amorphous In-Ga-Zn-O (In:Ga:Zn = 5:1:6), O atom (bonded to 3 In and 1 Ga at 1.88 to 2.26 Å), undefected host, quenched structure no. 4
functional: LAK on r2SCAN geometries
remark: such values missed their lab check; a learned potential made the glass
quadrupole coupling C_Q of ¹⁷O: -1.93 MHz

amorphous In-Zn mixed oxide with a molar In-to-Zn ratio of 5:1, O atom (bonded to 3 In; to 4 In without the defect; 3.26 Å from the defect) at an O vacancy holding one H (charge -1; as H on metal; the missing O was bonded to 3 In; nearest metals In at 1.9 Å, In at 2.0 Å, In at 2.4 Å, In at 2.7 Å and Zn at 4.0 Å)
functional: HSE06 on r2SCAN geometries
remark: such values missed their lab check; a learned potential made the glass; the structure isn't a minimum in HSE06; it may ionize in a larger cell; metals trap two of the electrons, and in HSE06 such forms are almost never as stable as charge +1; the sign means little, as η is near 1
quadrupole coupling C_Q of ¹⁷O: -4.90 MHz

low-density a-InGaZnO<sub>4</sub> (ρ = 5.24 g/cm³), O atom (bonded to 1 In and 2 Ga; 3.10 Å from the defect) at interstitial H (charge +1; as a hydroxyl; nearest metals Ga at 2.4 Å, Ga at 2.5 Å, Ga at 2.5 Å, Ga at 2.6 Å and Zn at 2.8 Å)
functional: HSE06 on r2SCAN geometries
remark: such values missed their lab check; a learned potential made the glass; the sign means little, as η is near 1
quadrupole coupling C_Q of ¹⁷O: 4.64 MHz

amorphous In-Zn oxide (In:Zn = 1:3), O atom (bonded to 2 In and 2 Zn at 1.95 to 2.20 Å), defect-free, quenched sample 1
functional: r2SCAN
remark: such values missed their lab check; a learned potential made the glass
quadrupole coupling C_Q of ¹⁷O: 2.86 MHz
field-gradient asymmetry η: 0.69

amorphous In-Ga-Zn oxide (In:Ga:Zn = 1:3:2), O atom (bonded to 1 In, 1 Ga and 1 Zn at 1.84 to 2.05 Å), defect-free, quenched sample 5
functional: r2SCAN with semicore states
remark: such values missed their lab check; a learned potential made the glass; the sign means little, as η is near 1
quadrupole coupling C_Q of ¹⁷O: 4.63 MHz

amorphous Ga-Zn oxide (Ga:Zn = 5:1), O atom (bonded to 3 Ga; 2.78 Å from the defect) (the higher in coupling of 2 such) at an O vacancy holding one H (charge +1; as H on metal; the missing O was bonded to 2 Ga and 1 Zn; nearest metals Ga at 1.9 Å, Ga at 2.0 Å, Ga at 3.2 Å, Ga at 3.3 Å and Zn at 3.5 Å)
functional: r2SCAN
remark: such values missed their lab check; a learned potential made the glass; the sign means little, as η is near 1
quadrupole coupling C_Q of ¹⁷O: 4.62 MHz
field-gradient asymmetry η: 0.98

amorphous In-Ga-Zn oxide (In:Ga:Zn = 3:1:2), O atom (bonded to 1 Ga and 3 Zn; 3.49 Å from the defect) at interstitial H (charge -1; as a hydroxyl; nearest metals Zn at 2.2 Å, In at 2.5 Å, In at 2.7 Å, Ga at 3.3 Å and Ga at 3.3 Å)
functional: LAK on r2SCAN geometries
remark: such values missed their lab check; a learned potential made the glass; the structure isn't a minimum in HSE06; it may ionize in a larger cell; metals trap two of the electrons, and in HSE06 such forms are almost never as stable as charge +1; includes a lasting rearrangement of the glass
quadrupole coupling C_Q of ¹⁷O: 3.14 MHz

amorphous In-Zn mixed oxide with a molar In-to-Zn ratio of 1:1, O atom (bonded to 3 In and 1 Zn; 3.54 Å from the defect) at interstitial H (charge -1; as a hydroxyl; nearest metals In at 2.6 Å, In at 2.6 Å, Zn at 2.7 Å, In at 2.7 Å and In at 2.9 Å)
functional: HSE06 on r2SCAN geometries
remark: such values missed their lab check; a learned potential made the glass; it may ionize in a larger cell; metals trap two of the electrons, and in HSE06 such forms are almost never as stable as charge +1
quadrupole coupling C_Q of ¹⁷O: 4.40 MHz

amorphous Ga2O3, O atom (bonded to 3 Ga; 3.32 Å from the defect) at an O vacancy holding one H (charge +1; as H on metal; the missing O was bonded to 4 Ga; nearest metals Ga at 1.8 Å, Ga at 2.1 Å, Ga at 2.2 Å, Ga at 2.3 Å and Ga at 3.4 Å)
functional: HSE06 on r2SCAN geometries
remark: such values missed their lab check; a learned potential made the glass
quadrupole coupling C_Q of ¹⁷O: 5.69 MHz

amorphous In-Ga-Zn-O (In:Ga:Zn = 2:1:1), O atom (bonded to 3 In and 1 Ga at 1.95 to 2.45 Å), undefected host, quenched structure no. 7
functional: r2SCAN with semicore states
remark: such values missed their lab check; a learned potential made the glass
quadrupole coupling C_Q of ¹⁷O: 2.73 MHz

amorphous In-Ga mixed oxide with a molar In-to-Ga ratio of 1:5, O atom (bonded to 3 Ga; 3.17 Å from the defect) at an O vacancy holding one H (charge +1; as H on metal; the missing O was bonded to 1 In and 3 Ga; nearest metals Ga at 2.0 Å, In at 2.3 Å, Ga at 2.4 Å, Ga at 2.9 Å and In at 3.6 Å)
functional: HSE06 on r2SCAN geometries
remark: such values missed their lab check; a learned potential made the glass
quadrupole coupling C_Q of ¹⁷O: 6.75 MHz

amorphous In-Ga mixed oxide with a molar In-to-Ga ratio of 1:1, O atom (of a hydroxyl; neighbours Ga at 2.04 Å (which has 5 O), In at 2.09 Å (6 O); H at 0.982 Å; 0.98 Å from the defect) at interstitial H (charge +1; as a hydroxyl; nearest metals In at 2.7 Å, Ga at 2.7 Å, In at 2.7 Å, Ga at 2.8 Å and In at 2.9 Å)
functional: LAK on r2SCAN geometries
remark: such values missed their lab check; a learned potential made the glass; includes a lasting rearrangement of the glass
quadrupole coupling C_Q of ¹⁷O: -5.66 MHz
field-gradient asymmetry η: 0.74

amorphous In-Ga-Zn-O (In:Ga:Zn = 1:1:4), O atom (bonded to 2 In and 2 Zn at 2.01 to 2.17 Å), undefected host, quenched structure no. 3
functional: r2SCAN
remark: such values missed their lab check; a learned potential made the glass
quadrupole coupling C_Q of ¹⁷O: -3.50 MHz
field-gradient asymmetry η: 0.38

amorphous In-Ga-Zn-O (In:Ga:Zn = 1:3:6), O atom (bonded to 2 In and 1 Zn at 1.97 to 2.15 Å), undefected host, quenched structure no. 4
functional: r2SCAN with semicore states
remark: such values missed their lab check; a learned potential made the glass
quadrupole coupling C_Q of ¹⁷O: -2.83 MHz

amorphous In-Ga-Zn-O (In:Ga:Zn = 4:1:1), O atom (bonded to 3 In and 1 Zn; 2.51 Å from the defect) at an O vacancy holding two H (charge +2; as one H on metal and a hydroxyl; the missing O was bonded to 3 In and 1 Zn; nearest metals Zn at 1.9 Å, In at 2.1 Å, In at 2.2 Å, In at 2.4 Å and In at 3.6 Å)
functional: r2SCAN
remark: such values missed their lab check; a learned potential made the glass
quadrupole coupling C_Q of ¹⁷O: 3.38 MHz
field-gradient asymmetry η: 0.48

amorphous In-Ga-Zn-O (In:Ga:Zn = 1:1:2), O atom (bonded to 2 In, 1 Ga and 1 Zn; 2.94 Å from the defect) at interstitial H (charge -1; as H on metal; nearest metals Zn at 1.7 Å, In at 2.1 Å, Zn at 2.3 Å, Ga at 2.6 Å and In at 3.2 Å)
functional: HSE06 on r2SCAN geometries
remark: such values missed their lab check; a learned potential made the glass; usually not the lowest form at this charge
quadrupole coupling C_Q of ¹⁷O: 2.79 MHz

amorphous In-Ga-Zn oxide (In:Ga:Zn = 2:2:1), O atom (bonded to 1 In, 1 Ga and 1 Zn; 2.84 Å from the defect) at interstitial H (charge +1; as a hydroxyl; nearest metals Ga at 2.5 Å, In at 2.7 Å, Ga at 2.8 Å, Zn at 2.8 Å and In at 2.9 Å)
functional: r2SCAN
remark: such values missed their lab check; a learned potential made the glass
quadrupole coupling C_Q of ¹⁷O: 6.05 MHz
field-gradient asymmetry η: 0.29

amorphous In-Ga-Zn-O (In:Ga:Zn = 10:1:1), O atom (bonded to 4 In at 2.21 to 2.30 Å), undefected host, quenched structure no. 4
functional: r2SCAN with semicore states
remark: such values missed their lab check; a learned potential made the glass; the sign means little, as η is near 1
quadrupole coupling C_Q of ¹⁷O: 1.41 MHz

amorphous In-Ga-Zn-O (In:Ga:Zn = 1:4:1), O atom (bonded to 4 Ga at 1.95 to 2.08 Å), undefected host, quenched structure no. 2
functional: LAK on r2SCAN geometries
remark: such values missed their lab check; a learned potential made the glass
quadrupole coupling C_Q of ¹⁷O: 2.35 MHz

amorphous In-Ga-Zn-O (In:Ga:Zn = 3:1:1), O atom (bonded to 2 In, 1 Ga and 1 Zn at 1.80 to 2.22 Å), undefected host, quenched structure no. 2
functional: r2SCAN with semicore states
remark: such values missed their lab check; a learned potential made the glass
quadrupole coupling C_Q of ¹⁷O: -2.30 MHz

amorphous In-Ga-Zn-O (In:Ga:Zn = 2:1:2), O atom (bonded to 2 In, 1 Ga and 1 Zn; 2.90 Å from the defect) at an O vacancy holding one H (charge +1; as H on metal; the missing O was bonded to 2 In, 1 Ga and 1 Zn; nearest metals Zn at 1.9 Å, In at 2.2 Å, Ga at 2.4 Å, In at 2.6 Å and Zn at 3.1 Å)
functional: HSE06 on r2SCAN geometries
remark: such values missed their lab check; a learned potential made the glass
quadrupole coupling C_Q of ¹⁷O: -1.98 MHz

amorphous In-Ga-Zn-O (In:Ga:Zn = 3:2:1), O atom (bonded to 2 In and 1 Ga at 1.81 to 2.28 Å), undefected host, quenched structure no. 2
functional: LAK on r2SCAN geometries
remark: such values missed their lab check; a learned potential made the glass
quadrupole coupling C_Q of ¹⁷O: 4.71 MHz

amorphous In-Ga mixed oxide with a molar In-to-Ga ratio of 1:2, O atom (bonded to 1 In and 2 Ga; 3.90 Å from the defect) at an O vacancy (charge 0; the missing O was bonded to 4 In; nearest metals In at 1.9 Å, In at 2.1 Å, In at 2.2 Å, Ga at 3.3 Å and In at 3.6 Å)
functional: HSE06 on r2SCAN geometries
remark: such values missed their lab check; a learned potential made the glass
quadrupole coupling C_Q of ¹⁷O: 6.36 MHz

amorphous In-Ga-Zn-O (In:Ga:Zn = 5:1:3), O atom (bonded to 3 In and 1 Zn at 1.99 to 2.25 Å), undefected host, quenched structure no. 4
functional: HSE06 on r2SCAN geometries
remark: such values missed their lab check; a learned potential made the glass
quadrupole coupling C_Q of ¹⁷O: -1.66 MHz